First-principles data

Compound	Symmetry	Method	Stiffness matrix element C46 [GPa]
CuSeO4	C2/c, #15	DFT (r2SCAN)	5.0